Simulation summary

Crystal, Space group, System, Method, Remark, Result
Cu2IrMn, "I4/mmm, No. 139", -, GGA-PBEsol, -, V/N 12.4 A^3/atom
AgPd2Mg, "P4/mmm, No. 123", using the MgPd2Zn cell parameters, r²SCAN, -, "phonon-limited in-plane resistivity ρab at 300 K 2.558 micro-ohm cm; ρc (phonon-limited, 300 K) 2.675 micro-ohm cm; λep 0.107; electronic mean free path at T = 300 K 46.03 nm"
K2NiF4-type VSr2O4, -, "ε_biax = +2.4% in the (100) plane, all other strains zero", MACE-MPA-0 (machine-learned potential), -, softest optical mode frequency at q = 0 (negative if unstable) 60.28 1/cm
VMnGa, I4mm, +1.5% uniaxial strain along [001], HSE, -, softest optical mode frequency at q = 0 (negative if unstable) 192.9 1/cm
Cu2SrSe2, "I4/mmm, No. 139", -, r²SCAN, doubtful, directional harmonic mean hole mass ⟨1/mh*⟩⁻¹ 1.436 mₑ
NiIrCaSi2, "I-4m2, No. 119", -, vdW-DF2, -, V/N 17.4 A^3/atom
AlCa2Si, "Amm2, No. 38", -, SCAN, -, V/N 25.8 A^3/atom
Ga2Al2PBi3, "R3m, No. 160", -, HSE, doubtful: it includes the strain energy of another functional's geometry, formation enthalpy -0.07 eV per atom
AlAuTi, "P63/mmc, No. 194", -, r²SCAN, -, V/N 16.2 A^3/atom
Ba2O8IBr3, C2, -, r²SCAN, -, mean nearest-neighbour (NN) distance of bromine for a coordination number of 2 1.729 Å; mean nearest-neighbour (NN) distance of iodine for a coordination number of 2 1.870 Å
PdSb2, "Fm-3m, No. 225", -, HSEsol, -, softest optical mode frequency at q = 0 (negative if unstable) 112.9 1/cm
IrCoLaGe2, "I-4m2, No. 119", -, DFT-LDA, -, DOS within ~0.2 eV of EF 0.569 states/eV per atom
RhFr2F5, "P4/mmm, No. 123", biaxially strained by -2% in the (001) plane, DFT-LDA, -, DOS within ~0.2 eV of EF 0.827 states/eV per atom; degree of spin polarisation around EF -35.90 %; highest spin magnetic moment among all atomic sites 0.227 μ_B
MgPtAs, F-43m, -, N12, -, softest optical mode frequency at q = 0 (negative if unstable) 115.6 1/cm
Bi3InSb4O12, "P1, No. 1", -, GGA-PBEsol, -, total (electronic + ionic) dielectric constant 22.9
Al3GaAs2Sb2, "P3m1, No. 156", -, HSE03, -, theoretical band gap 0.26 eV